## Ti6CoSe2 in P-62m
MACE-MPA-0 (machine-learned potential) results
ΔH_f: -0.65 eV atom⁻¹

## FeNi3 in I4/mmm
r²SCAN results
ΔH_f: -0.10 eV atom⁻¹

## PdCu2Sn2 in P-6m2
r²SCAN+rVV10 results
ΔH_f: -0.10 eV atom⁻¹

## Ni2PdZn3 in P4/mmm
optPBE-vdW results
ΔH_f: -0.33 eV atom⁻¹

## Zn2SnGeSb4 in I-4
optB86b-vdW results
remark: doubtful: it includes the strain energy of another functional's geometry
ΔH_f: 0.01 eV atom⁻¹

## PbGe3Si in Imm2
PET-OMAD-S (machine-learned potential) results
ΔH_f: 0.17 eV atom⁻¹

## Hf2GaC in R-3m
MS-PBEl results
ΔH_f: -0.79 eV atom⁻¹

## CuPdIn in C2/m
SG4 results
ΔH_f: -0.29 eV atom⁻¹

## Sc2PdRh in P4/mmm
HSE results
ΔH_f: -1.15 eV atom⁻¹

## VSn2Se6 in R-3
rVV10 results
remark: not the ground state; doubtful
ΔH_f: -0.38 eV atom⁻¹

## ZrMo3N2 in Amm2
mBEEF results
ΔH_f: -0.48 eV atom⁻¹

## SrGa2S4 (strontium thiogallate) in I422
HSE results
ΔH_f: -1.29 eV atom⁻¹

## SrGeCl6 in Fm-3m
GGA-PBEsol results
ΔH_f: -1.33 eV atom⁻¹

## BeCdZn3Se5 in Imm2
r²SCAN results
ΔH_f: -0.82 eV atom⁻¹

## HfIn6 in Fm-3m
r²SCAN results
ΔH_f: -0.09 eV atom⁻¹

## Cs2SiCl4Br2 in I4/mmm
r²SCAN+D3(BJ) results
remark: doubtful: it includes the strain energy of another functional's geometry
ΔH_f: -1.76 eV atom⁻¹

## Cs2Na2SeTe in P4mm
r²SCAN+D3(BJ) results
ΔH_f: -1.29 eV atom⁻¹

## In2Ga2S5Se in C2
LAK results
remark: doubtful: it includes the strain energy of another functional's geometry
ΔH_f: -0.68 eV atom⁻¹

## Mg2PH in R-3m
vdW-DF results
ΔH_f: -0.57 eV atom⁻¹

## CoZnI3Br in P1
rVV10 results
ΔH_f: -0.66 eV atom⁻¹

## CdGaSn2 in P4/mmm
LDA results
ΔH_f: 0.06 eV atom⁻¹

## V2MoWO10 in P-4
GGA-PBEsol results
remark: not the ground state; doubtful: it includes the strain energy of another functional's geometry
ΔH_f: -2.19 eV atom⁻¹

## beta-niobium monohydride
LDA results
ΔH_f: -0.43 eV atom⁻¹

## In2IClBr4 in P1
HSE06+D3(BJ) results
ΔH_f: -1.15 eV atom⁻¹